Q: What does rev-vdW-DF2 give for CH₃CH(CH₂)CH₃-precovered (2.8 nm⁻²), Al-terminated RuAl(100) with adsorbed RuF₅ (1.07 nm² cell) (remark: it may split as it lands)?
A: The shortest adsorbate-to-substrate Ru–Al bond distance is 2.72 Å, the nearest-neighbour distance from adsorbate Ru to surface Ru is 3.07 Å, the shortest adsorbate-to-substrate F–Al bond distance is 1.78 Å and the longest Ru-F bond length in the adsorbate is 2.10 Å.